DFT results

The S_{C}–Al_{C} center in cubic diamond (C) (charge -1) was studied in r2SCAN meta-GGA (remark: such values missed their lab check; one k-point can split like atoms by about 0.3 eV), where its initial-state C 1s binding-energy shift from the perfect crystal (one atom 2.1 Å from the defect's centre, the lower in value of 2 sorts there) equals -3.03 eV, its initial-state C 1s binding-energy shift from the perfect crystal (one atom 2.1 Å from the defect's centre, the higher in value of 2 sorts there) equals -0.12 eV, its initial-state C 1s binding-energy shift from the perfect crystal (mean over 2 atoms 2.2 Å from the defect's centre, the lower in value of 2 sorts there) equals -2.85 eV, its initial-state C 1s binding-energy shift from the perfect crystal (mean over 2 atoms 2.2 Å from the defect's centre, the higher in value of 2 sorts there) equals -2.02 eV, its initial-state C 1s binding-energy shift from the perfect crystal (mean over 2 atoms 2.6 Å from the defect's centre) equals -0.71 eV and its initial-state C 1s binding-energy shift from the perfect crystal (mean over 2 atoms 2.8 Å from the defect's centre) equals -0.99 eV.
Interstitial Fe in 4H-SiC [P63mc] (4H polytype, charge +2) was studied in r2SCAN meta-GGA (remark: such values missed their lab check), where its initial-state C 1s binding-energy shift from the perfect crystal (mean over 3 atoms 2.1 Å from the defect's centre) equals 1.45 eV and its initial-state C 1s binding-energy shift from the perfect crystal (mean over 3 atoms 2.2 Å from the defect's centre) equals 1.65 eV.